First-principles data

Formula; Space group; Case; Method; Remark; Magnetic moment [μB/atom]
YErNi6Si4; P6/mmm; -; r2SCAN meta-GGA; not the ground state; 0.31
barium manganese tetrafluoride; Cmc2_1, no. 36; -; r2SCAN meta-GGA; not the ground state; 0.83
Cu3NiV4O14; P1, no. 1; -; r2SCAN meta-GGA; -; 0.23
Mg2Sc2MnS6; -; (110) film, about 10 Å thick, orientation given in the ordered crystal's axes, with tellurium in place of the outermost sulfur; HSE06 hybrid DFT; -; 0.45